r²SCAN with HSE06 band edges gives a tungsten substitutional on antimony in Sr3Al3Ge2SbO14 (P321, #150) (in the growth limit that most favours this defect) a defect formation energy at the valence band maximum (q = +1) of -2.87 eV, a defect formation energy at the valence band maximum (q = 0) of 1.34 eV and a defect formation energy at the valence band maximum (q = -1) of 6.53 eV. r²SCAN with spin–orbit coupling gives Ti2FeAu (P4/mmm) a magnetocrystalline anisotropy energy per unit volume of 0.82 MJ/m³ and a MCA energy of 0.31 meV per magnetic atom. r²SCAN+rVV10 gives Ga2Te3 (Imm2, #44) a one-dimensional rms displacement of Ga atoms at 298 K of 0.122 Å and a one-dimensional rms displacement of Te atoms at 298 K of 0.122 Å. HSE06 with spin–orbit coupling predicts that Cu2SnO3 (Imm2, #44) has an intrinsic Seebeck coefficient at 300 K of -13 μV/K, an intrinsic Seebeck coefficient at 600 K of -18 μV/K and an intrinsic Seebeck coefficient at 900 K of -26 μV/K. r²SCAN gives tetragonal perovskite TiSnO3 an electron-polaron mass m_pol of 3.9 m_0. r²SCAN predicts that In2(CN2)3 (R-3c, #167) (at T = 600 K) has a percentage contribution of four-phonon processes to the scattering of heat-carrying phonons of 12 and a coherences' conductivity κC as a percentage of total lattice thermal conductivity of 17. r²SCAN+rVV10 gives cubic scandium monoselenide (100) covered by tetragonal tantalum phosphide (001) (remark: the work of separation and contact potential missed their lab checks) a W_sep of 1.39 J m⁻² and a contact potential difference V_CPD of 1.49 eV. HSE gives copper on the gallium site in CuHg2GaS4 (I-4, #82) a (-1/-2) double acceptor level above the valence band of 0.82 eV and a (-1/-2) double acceptor level below the conduction band of 0.16 eV. r²SCAN gives the 197Au Mössbauer spectrum of Sr6Au2N (P2_1/c, #14) a Mössbauer quadrupole splitting of gold of 1.35 mm/s, a principal component of the electric field gradient at the gold site of 12.5 ×10²¹ V/m² and a quadrupole asymmetry parameter for gold of 0.32. r²SCAN with spin–orbit coupling predicts that Hf2MoCo3 (P6_3/mmc, #194) has a magnetocrystalline anisotropy energy per unit volume of 0.35 MJ/m³ and a MCA energy of 0.065 meV per magnetic atom. r²SCAN predicts that CaAl2O4 (P2_1/m, #11) has an electron-polaron mass m_pol of 4.0 m_0. r²SCAN with spin–orbit coupling gives Fe2Ni6Ir (C2/m) a Fe orbital magnetic moment (spin quantization axis along [101]) of 0.068 μ_B, an Ir orbital magnetic moment (spin quantization axis along [101]) of 0.070 μ_B, a Fe orbital moment for magnetization along the b axis of 0.065 μ_B and an Ir orbital moment for magnetization along the b axis of 0.081 μ_B. r²SCAN+rVV10 gives AuGaSe2 (C2, #5) a principal component of the electric field gradient at the gold site of -39.8 ×10²¹ V/m², a quadrupole asymmetry parameter for gold of 0.60, a magnitude of the Au quadrupole coupling constant of 526 MHz and an Au NQR frequency ν_NQR (highest line) of 278 MHz. r²SCAN and PBEsol+U predicts that V4SiTe4S4 (F-43m) has a static εr of 14.8. r²SCAN+rVV10 predicts that Ca2LaIr (Cmcm, #63) has a magnitude of the La quadrupole coupling constant of 3.65 MHz, a La NQR frequency ν_NQR (highest line) of 0.767 MHz, a principal component of the electric field gradient at the iridium site of -27.1 ×10²¹ V/m², a quadrupole asymmetry parameter for iridium of 0.47, a magnitude of the Ir quadrupole coupling constant of 536 MHz and an Ir NQR frequency ν_NQR (highest line) of 278 MHz. r²SCAN+rVV10 gives AgCrP2Se6 (C2, #5) a one-dimensional rms displacement of Ag atoms at 0 K of 0.058 Å, a one-dimensional rms displacement of Cr atoms at 0 K of 0.044 Å, a one-dimensional rms displacement of P atoms at 0 K of 0.047 Å and a one-dimensional rms displacement of Se atoms at 0 K of 0.045 Å.